First-principles data

When the etch step Cl2(g) → Cl (on a further Si) + Cl (on a further Si), with the surface's Si-Si and Si-Si parted (the first reaction of Cl2 near the Ge-Si back bond of (*Si)GeCl3) on Si(111), with one H on each top Si atom (1.15 nm² cell) is calculated with HSE06-D3(BJ)//r2SCAN+rVV10 (remark: not checked against measurements), the adsorption energy of the reactant in the initial state, negative when bound is -0.28 eV and the reaction energy relative to the separated reactants is -0.79 eV.
When the reaction O-MoCl4* + H2S → O-MoCl3(SH)* + HCl (co-reactant's ligand exchange; following O-H* + MoCl5 → O-MoCl4* + HCl; the grafted Mo is bonded to one O of the surface) on hydroxylated (101) surface of α-cristobalite SiO2, 4.9 OH nm⁻², all single silanols (1.63 nm² surface cell) is calculated with HSE06-D3(BJ)//r2SCAN+rVV10 (remark: not checked against measurements), the ΔE_ads before reaction (negative if bound) is -0.71 eV, the reaction energy with both reactants and products at infinite separation is 0.02 eV, the energy change from the separated reactants to the separated products, at the energetically preferred site found is -0.15 eV, the reaction energy from separated reactants to adsorbed products, before desorption is -0.49 eV and the desorption energy of the gaseous product is 0.51 eV.